NaSbTe2 [No. 38] (P1 configuration, 50% heteroatomic pairs) was studied in HSE, where its E_f equals -0.5 eV atom⁻¹.
Within r2SCAN+D3(BJ), Pt3SnSe8 [No. 164] is found to have an E_f of -0.4 eV atom⁻¹.
Ca2LaYIn4Si4 [C2/m] was studied in WC (remark: doubtful: it includes the strain energy of another functional's geometry), where its E_f equals -0.4 eV atom⁻¹.
Within WC, PbCaSeO6 [No. 149] (remark: doubtful: it includes the strain energy of another functional's geometry) is found to have an E_f of -1.3 eV atom⁻¹.
SnCuSb [No. 107] was studied in RPA@r2SCAN, where its E_f equals 0.2 eV atom⁻¹.
Sn4NiAu [No. 119] was studied in GGA-PBEsol, where its E_f equals 0.0 eV atom⁻¹.
Within rSCAN, PdSe2Br6 [No. 2] (remark: doubtful: it includes the strain energy of another functional's geometry) is found to have an E_f of -0.4 eV atom⁻¹.
Within HSE, RhTa [No. 129] (remark: doubtful: it includes the strain energy of another functional's geometry) is found to have an E_f of -0.6 eV atom⁻¹.